Calculated properties

Calculations on ordered GaP0.5As0.5 [R3m, No. 160] (using the In2PAs cell parameters) with PBEsol (remark: without LO-TO splitting) yield a highest-frequency Γ mode without LO–TO splitting of 256 cm⁻¹.